## amorphous InGaZnO4 (cooled at 3 K/ps), Zn atom (bonded to 4 O at 1.91 to 2.12 Å), defect-free, quenched sample 7
r2SCAN with semicore states results
remark: such values missed their lab check; a learned potential made the glass; the sign means little, as η is near 1
electric quadrupole interaction constant C_Q(⁶⁷Zn): 23.7 MHz